periclase (magnesium oxide), substitutional Ga on the Mg site, charge +1
functional: r²SCAN
displacement of Ga from the lattice site: 0.00 Å

wurtzite AlN (P63mc), Ga on Al's site, neutral
functional: r²SCAN
displacement of Ga from the lattice site: 0.01 Å

rutile SnO2 (P42/mnm), Ga on Sn's site, charge -1
functional: r²SCAN
displacement of Ga from the lattice site: 0.00 Å